1. trigonal Pb2Bi2Se2S3 (space group #164): r2SCAN+rVV10 electrons per atom (filled shells, Se 4p) 4.4, band centre from the valence band top (filled shells, Se 4p) -2.44 eV, electrons per atom (filled shells, S 3p) 4.7, band centre from the valence band top (filled shells, S 3p) -2.67 eV
2. Ba3Fe2ScO9 (space group P-3m1): r2SCAN+U electrons per atom (filled shells, O 2p) 5.1, band centre from the Fermi level (filled shells, O 2p) -1.94 eV
3. orthorhombic LaY3P4 (space group #65): r2SCAN meta-GGA resistivity times mean free path along worst axis 190 ×10⁻¹⁶ Ω m²
4. monoclinic MnH2F6 (space group #15): r2SCAN+U+rVV10 electron mass (at 2° from c) 16 m_e, electron mass (at 2° from the normal to the bc plane) 40 m_e
5. Mn3Ni5 (space group Cmmm): r2SCAN meta-GGA reflectance (450 nm) 63 %, reflectance (550 nm) 66 %, reflectance (633 nm) 65 %, reflectance (650 nm) 64 %
6. hexagonal TaPtCu (space group #187): r2SCAN meta-GGA plasma frequency 6.09 eV, rms Fermi velocity 6.21 ×10⁵ m/s, resistivity times mean free path 8.56 ×10⁻¹⁶ Ω m², lowest plasma frequency 5.46 eV, highest plasma frequency 7.19 eV, resistivity times mean free path along best axis 6.26 ×10⁻¹⁶ Ω m²
7. MnFePt6 (space group P4/mmm): r2SCAN meta-GGA states at Fermi level with spin-orbit coupling 0.64 per eV per atom, cohesive energy with spin-orbit coupling 5.23 eV/atom
8. K3Sr2US6 (space group C2/m): r2SCAN+rVV10 electron mass (along b) 6.3 m_e, electron mass (at 9° from [101]) 6.9 m_e, electron mass (at 6° from [10−1]) 8.9 m_e
9. WTe2I (space group Pmmn): r2SCAN+rVV10 states at Fermi level with spin-orbit coupling 0.38 per eV per atom
10. rhombohedral Na2LiCeI6 (space group #146): r2SCAN+U magnetic moment 0.10 μB per atom
11. triclinic HfTiO4 (space group #2): r2SCAN meta-GGA bulk over shear modulus 2.43, longitudinal sound speed 6.19 km/s, transverse sound speed 3.19 km/s, mean sound speed 3.57 km/s, Debye temperature 480 K, minimum lattice thermal conductivity 1.4 W/(m K)
12. tetragonal Cs3MnF6 (space group #139): r2SCAN+U mean Bader charge (Cs) 0.92 e, mean Bader charge (Mn) 2.04 e, mean Bader charge (F) -0.80 e
13. tetragonal La2PdCu4Ge3 (space group #115): HSE06 hybrid DFT calculated band gap 0.00 eV
14. trigonal CaPdTeO6 (space group #163): r2SCAN shifted to the HSE06 gap onset of direct absorption at 1 per μm 3.66 eV, calculated onset above band gap 0.06 eV, onset of direct absorption at 10 per μm 3.83 eV, direct absorption at 589 nm 0.00 per μm, efficiency of an ideal solar cell 0.5 μm thick by direct absorption 0.7 %
15. tetragonal Cu2AuGa (space group #119): r2SCAN meta-GGA states at Fermi level with spin-orbit coupling 0.31 per eV per atom
16. tetragonal La4CSb2 (space group #139): r2SCAN+rVV10 colour CIELAB (L*) 67, colour CIELAB (a*) -4, colour CIELAB (b*) 0.00, colour CIELAB (C*) 4
17. hexagonal U2RhSi3 (space group #191): r2SCAN meta-GGA states at the Fermi level 0.91 per eV per atom
18. FePd4Cu (space group Cmmm): r2SCAN meta-GGA interband ε2 (0.5 eV) 46, interband ε2 (0.75 eV) 37, interband ε2 (1 eV) 40, interband ε2 (1.25 eV) 41, interband ε2 (1.5 eV) 36, interband ε2 (2 eV) 22
19. rhombohedral RbIn2NpCl6 (space group #146), 237Np Mössbauer resonance: r2SCAN meta-GGA isomer shift against NpAl2 (Np) 29 mm/s
20. triclinic ZnSnF4 (space group #2): r2SCAN meta-GGA bulk over shear modulus 1.27, longitudinal sound speed 3.72 km/s, transverse sound speed 2.30 km/s, mean sound speed 2.54 km/s, Debye temperature 317 K, minimum lattice thermal conductivity 0.81 W/(m K)
21. hexagonal CeZnIn (space group #194): r2SCAN meta-GGA magnetic moment 0.00 μB per atom
22. FrAm(PO4)2 (space group C2/m): r2SCAN meta-GGA magnetic moment 0.33 μB per atom
23. CsK4Cu3F12 (space group Im-3): r2SCAN meta-GGA mean Bader basin volume (Cs) 37.1 Å³, mean Bader basin volume (K) 18.9 Å³, mean Bader basin volume (Cu) 12.3 Å³, mean Bader basin volume (F) 16.9 Å³
24. tetragonal Sc2CrAuC (space group #123): r2SCAN meta-GGA magnetisation 0.35 T, spin polarisation at Fermi level 30 %
25. tetragonal Y2TaPt4Si3 (space group #115): r2SCAN meta-GGA resistivity times mean free path along worst axis 43.3 ×10⁻¹⁶ Ω m²
26. monoclinic Sr2Ca3As4 (space group #14): r2SCAN+rVV10 nearest neighbours (As–As) 2.53 Å, nearest neighbours (Ca–As) 2.88 Å, nearest neighbours (Sr–As) 3.07 Å
27. trigonal Li2CeBr6 (space group #163): r2SCAN+rVV10 shifted to the HSE06 gap refractive index at long wavelengths 1.99, electronic permittivity 3.97, refractive index at 589 nm 2.13, birefringence at long wavelengths 0.061, birefringence at 589 nm 0.088, onset of direct absorption at 1 per μm 2.83 eV
28. rhombohedral Rb2NaMnI6 (space group #166): HSE06 hybrid DFT calculated band gap 0.00 eV
29. Ti4C3P (space group R-3m): r2SCAN meta-GGA (remark: metallic, and in good metals electrons carry most of the heat) bulk over shear modulus 1.41, longitudinal sound speed 9.55 km/s, transverse sound speed 5.76 km/s, mean sound speed 6.37 km/s, Debye temperature 843 K, minimum lattice thermal conductivity 2.3 W/(m K)
30. orthorhombic Ca2Pd4Bi3 (space group #64): r2SCAN meta-GGA reflectance (450 nm) 46 %, reflectance (550 nm) 48 %, reflectance (633 nm) 56 %, reflectance (650 nm) 57 %
31. Cs2Se2O5 (space group Cm): r2SCAN+rVV10 energy above hull 28 meV/atom, cohesive energy 3.75 eV/atom, density 4.46 g/cm³
32. orthorhombic BeP2O6 (space group #20): r2SCAN shifted to the HSE06 gap onset of direct absorption at 1 per μm 8.97 eV, calculated onset above band gap 1.04 eV, onset of direct absorption at 10 per μm 9.90 eV, direct absorption at 589 nm 0.00 per μm, efficiency of an ideal solar cell 0.5 μm thick by direct absorption 0.0 %